crystal & system & functional & remark & solution energy (against bulk Fe) [eV] & solution energy (against a free Fe atom) [eV] \\
\hline
Fe atom inserted into amorphous SiO$_2$ & charge q = +1, E$_F$ − E$_{VBM}$ = E$_g$/2, mean of the per-cell minimum-energy sites & r2SCAN & not checked against measurements; a learned potential made the glass & 2.85 & -1.77 \\